PBEsol run on Li5Mg (P-62m), (10-10) surface, 13.7 Å film finished: work function = 3.0 eV
PBEsol run on Pt2GeSi (100) (Pmn21), thickness t = 7.3 Å finished: work function = 4.7 eV